First-principles data

optB88-vdW//rev-vdW-DF2 gives the reaction HCl* → Cl* + H* on Si-terminated C54-TiSi2(111) precovered with 7.3 Cl per nm² (1.36 nm² surface supercell) (remark: the same calculation in rev-vdW-DF2 missed its lab check on clean surfaces' barriers; the surface itself rearranges; the layer rearranges into a lower form than its reference; the layer has a lower arrangement that the search missed; counts from the reactant's rearranged layer; the top may be too high, as its layer is in a higher form than the reactant's; may include a further rebuilding of the surface) an activation energy (E$_a$) relative to the adsorbed reactant state of 0.31 eV.

r²SCAN+rVV10//rev-vdW-DF2 gives PH$_2$* → PH* + H* on Mo(110) (remark: the same calculation in rev-vdW-DF2 missed its lab check) an activation energy (E$_a$) relative to the adsorbed reactant state of 0.01 eV.

r²SCAN+rVV10//rev-vdW-DF2 predicts that the reaction CHCO* → CHC* + O* on Ru(10-11) (remark: the same calculation in rev-vdW-DF2 missed its lab check) has an activation energy (E$_a$) relative to the adsorbed reactant state of 0.88 eV.

rev-vdW-DF2 gives the decomposition of adsorbed SiH$_2$N(C(CH$_3$)(NCH$_3$))(CH$_3$) to adsorbed N,N'-dimethylacetamidinate and adsorbed SiH$_2$ over Si-terminated NiSi$_2$(111) (Me-amd: N,N'-dimethylacetamidinate) (remark: this method missed its lab check) an activation energy (E$_a$) relative to the adsorbed reactant state of 0.69 eV.